Computed values

(101) surface of α-cristobalite SiO<sub>2</sub> with a single-silanol density of 4.9 nm⁻², Hf atom (in Cl2Hf; bonded to 2 Cl, and to 2 O of the surface) of the adsorbed product of the step O-H* + O-HfCl3* → (O)2HfCl2* + HCl (earlier: HfCl4 binds at O-H and loses Cl as HCl), adsorbate coverage of 0.61 per nm²
functional: r2SCAN+rVV10
remark: the product may have lower forms
length of the shortest hafnium–chlorine bond: 2.31 Å
longest Hf–Cl bond length: 2.35 Å
d(Hf–O_surf): 1.92 Å
vertical distance above the highest heavy atom of the adsorbate-free surface: 0.9 Å

bare anatase TiO2(101), Hf atom (in Cl3Hf; bonded to 3 Cl, and to 3 O of the surface) of the adsorbed product of the step HfCl4 → HfCl3* + Cl*, coverage 0.86 per nm²
functional: r2SCAN+rVV10
remark: the product may have lower forms
length of the shortest hafnium–chlorine bond: 2.34 Å
longest Hf–Cl bond length: 2.61 Å
minimum adsorbate–substrate bond length d(Hf–O): 2.02 Å
maximum Hf–O bond distance to the substrate: 2.27 Å
vertical distance above the highest heavy atom of the adsorbate-free surface: 1.1 Å

hydroxylated monoclinic HfO2(-111), with 2.3 terminal OH and 2.3 bridging OH per nm², Hf atom (in Cl3Hf; bonded to 3 Cl, and to 3 O of the surface) of reacted HfCl4 (split into Cl3Hf (on Hf and O) and Cl (on Hf)), coverage 0.76 per nm²
functional: r2SCAN+rVV10
remark: other products may be lower
length of the shortest hafnium–chlorine bond: 2.34 Å
longest Hf–Cl bond length: 2.55 Å
minimum adsorbate–substrate bond length d(Hf–O): 2.00 Å
maximum Hf–O bond distance to the substrate: 2.21 Å
vertical distance above the highest heavy atom of the adsorbate-free surface: 0.3 Å

structurally distorted (100)-oriented cubic TaN with a bare surface, Hf atom (bonded to 4 Cl, and to N of the surface) of intact adsorbed HfCl4, adsorbate coverage of 0.65 per nm²
functional: r2SCAN+rVV10
remark: the thin slab distorts; the surface is metastable, as it has a lower form
length of the shortest hafnium–chlorine bond: 2.47 Å
longest Hf–Cl bond length: 2.51 Å
d(Hf–N_surf): 2.07 Å
vertical distance above the highest heavy atom of the adsorbate-free surface: 1.5 Å

clean W(110) surface, Hf atom (in Cl3Hf; bonded to 3 Cl, and to 4 W of the surface) of the adsorbed product of the step HfCl4 → HfCl3* + Cl*, adsorbate coverage of 0.88 per nm²
functional: r2SCAN+rVV10
remark: the product may have lower forms
length of the shortest hafnium–chlorine bond: 2.34 Å
longest Hf–Cl bond length: 2.43 Å
minimum adsorbate–substrate bond length d(Hf–W): 2.76 Å
maximum Hf–W bond distance to the substrate: 3.32 Å
vertical distance above the highest heavy atom of the adsorbate-free surface: 2.4 Å

Si(100)-2×1 surface saturated with H–Si–Si–NH<sub>2</sub> dimers, all oriented the same way within a row, Hf atom (bonded to 4 Cl, and to 2 N of the surface) of intact adsorbed HfCl4, adsorbate coverage of 0.85 per nm²
functional: r2SCAN+rVV10
length of the shortest hafnium–chlorine bond: 2.36 Å
longest Hf–Cl bond length: 2.42 Å
d(Hf–N_surf): 2.41 Å
vertical distance above the highest heavy atom of the adsorbate-free surface: 1.5 Å